Simulation summary

At the PBEsol level, trigonal Ge2 Ir2 La1 Mg1 (P$\bar{3}$m1, No. 164) shows an electronic density of states near the Fermi level (within about 0.4 eV) of 0.480 states/eV per atom.

According to r²SCAN-L, tetragonal Mo1 Pd1 Ti1 (P4/nmm, No. 129) has an electronic density of states near the Fermi level (within about 0.4 eV) of 0.685 states/eV per atom.